Compound, Symmetry, System, Method, Remark, Result
baddeleyite (zirconia), -, "Nb dopant on a Zr site neighboring an O interstitial, charge 0, spin 1/2, about C1 symmetry, nucleus: Zr with 7 O at 2.06 to 2.30 Å, 3.13 Å from the atom with the most spin", PBEsol on HSE06 geometries, "this charge is never the stable one; the sign means little, as η is near 1", quadrupole coupling eQVzz/h of ⁹¹Zr 21.4 MHz
HZO (HfZrO4), #7, "Sb dopant on a Hf site, polar orthorhombic phase, Hf and Zr in alternate (001) planes, charge 0, spin 1/2, about C1 symmetry, nucleus: Zr with 7 O at 2.05 to 2.31 Å, 3.6 Å from the atom with the most spin", r2SCAN on HSE06 geometries, this charge is never the stable one, quadrupole coupling eQVzz/h of ⁹¹Zr -21.6 MHz; net spin on the atom (in its Voronoi cell) 0.007 electrons